Calculated properties

At the spin-polarised G0W0@HSE06 level, FeAl2VO6 (space group R3) (start: HSE06) shows an onset of empty d states above EC in HSE06-based G0W0 of 0.00 eV.